With r2SCAN with HSE06 band edges, we obtain for the YC$_{2}$/GaN(10$\bar{1}$0) interface (remark: this method failed its lab check) a Schottky barrier to the conduction band of 2.04 eV and a Schottky barrier to the valence band of 1.11 eV.

With r2SCAN+rVV10 with HSE06 band edges, we obtain for a cubic TiRu(100) contact to tetragonal RbN$_{3}$(001) (remark: this method failed a lab check: a barrier's change between two metals on one substrate) a Schottky barrier to the conduction band of 2.46 eV and a Schottky barrier to the valence band of 3.10 eV.